When Mg2SnZn3S3Se3 in P31m is calculated with PW91 (remark: doubtful: it includes the strain energy of another functional's geometry), the mixing energy relative to MgZnSSe and SnZnSSe in the P3m1 structure is 53.16 meV per atom.